Calculated properties

At the HSE06 ΔSCF on r2SCAN geometries level, a Zn atom (with a share of the trapped electrons; neighbours O at 1.92 and 1.94 Å; nearest metal Ga at 2.55 Å; 1.4 Å from the defect) at an O vacancy (charge 0; the missing O was bonded to 1 Ga and 2 Zn; nearest metals Zn at 1.4 Å, Zn at 1.6 Å, Ga at 1.6 Å, Zn at 3.5 Å and Ga at 3.6 Å) in low-density amorphous InGaZnO₄ (5.24 g/cm³) (remark: not checked against measurements; a learned potential made the glass) shows an EB(Zn 2p) − ⟨EB(Zn 2p, defect-free film)⟩ of 0.37 eV.